Simulation summary

formula; space group; case; method; remark; result
alpha-quartz SiO2; P3_221, No. 154; Ge_Si-Li_i associate, charge 0, spin 1/2, about C1 symmetry, nucleus: O with 1 Si at 1.60 Å and 1 Ge at 1.81 Å, 1.81 Å from the atom with the most spin; r2SCAN on HSE06 geometries; this charge is never the stable one; "nuclear quadrupole coupling constant of ¹⁷O -4.59 MHz; site spin magnetisation (Voronoi-cell integration) 0.169 electrons"
HfO2; Pca21; Sc on Hf's site, charge 0, spin 1/2, about C1 symmetry, nucleus: O with 2 Hf at 2.02 to 2.11 Å and 1 Sc at 2.16 Å, 2.68 Å from the atom with the most spin; r2SCAN on HSE06 geometries; "a lower, rearranged state exists; the electron may be partly the host's own; in a test radical the isotropic part was over 25% off the all-electron value"; "Fermi contact hyperfine coupling a_iso of ¹⁷O -9.34 MHz; ¹⁷O anisotropic HFCC A_aniso (A∥ = A_iso + 2A_aniso) -10.8 MHz"